Computed values

Crystal & Case & Method & Remark & Result \\
\hline
magnesium scandium sulfide thiospinel & zirconium at the scandium position, Δμ at the growth limit of lowest defect ΔHf & r²SCAN with HSE06 band edges & further charges may be stable & E_form at the VBM (q = -1) 3.09 eV \\
cubic diindium trioxide & phosphorus at the oxygen position, Δμ at the growth limit of lowest defect ΔHf & r²SCAN with HSE06 band edges & further charges may be stable & E_form at the VBM (q = +3) -2.91 eV; E_form at the VBM (q = +1) 1.36 eV \\